Calculated properties

trigonal lithium metaniobate, ruthenium-on-lithium substitution
functional: G0W0 from r²SCAN + r²SCAN relaxation energies
remark: less sure for a partly filled d or f shell; the host's gap is unsure; not converged with the cell's size; not checked against measurements
double donor level (2+/+) above E<sub>v</sub>: 3.06 eV

Co-for-Mo substitution in a freestanding 2H-phase MoS<sub>2</sub> monolayer
functional: r²SCAN+rVV10
remark: such values missed their lab check
double donor level (2+/+) above E<sub>v</sub>: -0.61 eV
double donor level (2+/+) below E<sub>c</sub>: 2.37 eV
ε(+2/+1) vs. vacuum: -6.77 eV
donor level (+/0) above E<sub>v</sub>: 0.26 eV
donor level (+/0) below E<sub>c</sub>: 1.51 eV
ε(+1/0) vs. vacuum: -5.90 eV

β-gallium sesquioxide (C2/m, monoclinic), arsenic-on-oxygen substitution, on O bonded to 4 Ga at 2.01 Å on average, magnetization 0 μB per cell at charge +3 and 1 μB per cell at charge +2, not the lowest-energy form at charge +2
functional: DFT-r2SCAN
remark: it has rearranged away from the named sites; one charge is never the lowest (negative U); this method missed its lab check
triple donor level (3+/2+) above E<sub>v</sub>: 2.50 eV
triple donor level (3+/2+) below E<sub>c</sub>: 0.53 eV

α-quartz silicon(IV) oxide (P3<sub>2</sub>21, trigonal), carbon-on-oxygen substitution complexed with fluorine in an interstitial position, minimum-energy configuration at every charge state
functional: DFT-r2SCAN
remark: not checked against measurements
donor level (+/0) above E<sub>v</sub>: 1.49 eV
pressure coefficient of ε(+1/0) − E<sub>V</sub>: 38 meV/GPa
d[E<sub>C</sub> − ε(+1/0)]/dP: 56 meV/GPa

hexagonal cadmium monosulfide, silicon-on-sulfur substitution
functional: r²SCAN+rVV10 with HSE06 band edges
acceptor level (0/-) above E<sub>v</sub>: 1.51 eV
acceptor level (0/-) below E<sub>c</sub>: 0.72 eV

diamond cubic elemental silicon, gold in an interstitial position
functional: DD-RSH-CAM
remark: a lower state may be missing; spin-orbit coupling matters here, and is left out; a less sure level; may be too deep; less sure for a partly filled d or f shell; this method missed its lab check
donor level (+/0) above E<sub>v</sub>: 0.95 eV
donor level (+/0) below E<sub>c</sub>: 0.14 eV

YAG (Y3Al5O12) (Ia-3d), As on O's site
functional: DFT-HSE06
remark: the host's gap may be too narrow; not checked against measurements
transition level (3+/+) above E<sub>v</sub>: 3.00 eV
transition level (3+/+) below E<sub>c</sub>: 3.29 eV
donor level (+/0) above E<sub>v</sub>: 3.65 eV
donor level (+/0) below E<sub>c</sub>: 2.64 eV
acceptor level (0/-) above E<sub>v</sub>: 3.94 eV
acceptor level (0/-) below E<sub>c</sub>: 2.36 eV

Te on S's site in free-standing monolayer GaS
functional: rev-vdW-DF2
remark: its spin or shape changed in this method; such values missed their lab check
transition level (0/2-) above E<sub>v</sub>: 3.18 eV
transition level (0/2-) below E<sub>c</sub>: -0.75 eV
ε(0/-2) vs. vacuum: -3.27 eV

MgO (Fm-3m), Au on Mg's site, in its lowest form at each charge
functional: DFT-HSE06
remark: not checked against measurements
acceptor level (0/-) above E<sub>v</sub>: 3.40 eV
pressure coefficient of ε(0/-1) − E<sub>V</sub>: 28 meV/GPa
d[E<sub>C</sub> − ε(0/-1)]/dP: 36 meV/GPa

monoclinic HfO2 (P21/c), Mg on Hf's site next to N on O's site, in its lowest form at each charge
functional: DD-r²SCAN
remark: its two charges lie on unlike sites or axes; not checked against measurements
donor level (+/0) above E<sub>v</sub>: 2.46 eV
pressure coefficient of ε(+1/0) − E<sub>V</sub>: -6 meV/GPa
d[E<sub>C</sub> − ε(+1/0)]/dP: 13 meV/GPa

monoclinic zirconium(IV) oxide, osmium-on-zirconium substitution, minimum-energy configuration at every charge state
functional: DFT-HSE06
remark: not checked against measurements
acceptor level (0/-) above E<sub>v</sub>: 3.56 eV
pressure coefficient of ε(0/-1) − E<sub>V</sub>: 7 meV/GPa
d[E<sub>C</sub> − ε(0/-1)]/dP: -10 meV/GPa

same-plane pair of adjacent tellurium vacancies in an isolated GaTe monolayer
functional: dielectric-dependent range-separated hybrid r²SCAN
remark: such values missed their lab check
donor level (+/0) above E<sub>v</sub>: 0.72 eV
donor level (+/0) below E<sub>c</sub>: 2.11 eV
ε(+1/0) vs. vacuum: -5.37 eV
acceptor level (0/-) above E<sub>v</sub>: 1.62 eV
acceptor level (0/-) below E<sub>c</sub>: 1.22 eV
ε(0/-1) vs. vacuum: -4.47 eV

an extra Co atom in porous organosilicate glass (SiCOH) with two methyl groups to three Si, mean over cells' lowest sites
functional: HSE06 on r²SCAN geometries
remark: not checked against measurements; the glass is a bond-switching model
double donor level (2+/+) above E<sub>v</sub>: 2.25 eV

Al<sub>7</sub>ScN<sub>8</sub> (Cm, monoclinic), iron in an interstitial position, ordered alloy
functional: r²SCAN with HSE06 band edges
remark: a lower state may be missing; less sure for a partly filled d or f shell; an unsure finite-size correction; the host's gap may be too narrow
triple donor level (3+/2+) above E<sub>v</sub>: 0.96 eV
triple donor level (3+/2+) below E<sub>c</sub>: 4.38 eV

rutile TiO2 (P42/mnm), Bi on Ti's site
functional: r²SCAN with HSE06 band edges
remark: spin-orbit coupling matters here, and is left out; the host's gap is unsure; this method missed its lab check
transition level (+/-) above E<sub>v</sub>: 1.81 eV
transition level (+/-) below E<sub>c</sub>: 1.57 eV

Se-substitutional C in freestanding ML 1T-HfSe<sub>2</sub>
functional: dielectric-dependent range-separated hybrid r²SCAN
remark: a shallow level, mostly set by the cell's size; depends on the cell's size; one charge is never the lowest in HSE06 (negative U); a charge is only barely stable; such values missed their lab check
double acceptor level (-/2-) above E<sub>v</sub>: 0.84 eV
double acceptor level (-/2-) below E<sub>c</sub>: 1.21 eV
ε(-1/-2) vs. vacuum: -5.65 eV